[HSE06] sapphire (Al2O3), carbon–vacancy defect pair (CO–VO), net spin moment: 0 μB for charge 0, 1 μB for charge -1 (remark: a lower electronic state was found; from an extrapolated curve; such barriers missed their lab check, and real ones can be far lower): classical barrier to hole trapping by the defect in charge state -1, from configuration-coordinate curves = 2.32 eV
[HSE06] wurtzite GaN (P6_3mc, #186), calcium–phosphorus defect pair (CaGa–PN), net spin moment: 1 μB for charge 0, 0 μB for charge -1 (remark: the pair isn't bound at some charges; such barriers missed their lab check, and real ones can be far lower): electron capture barrier E_b (classical, CCD, initial charge state q = 0) = 1.03 eV, Marcus barrier for electron capture in charge state 0 = 1.14 eV, hole capture barrier from Marcus theory (initial charge state -1) = 0.14 eV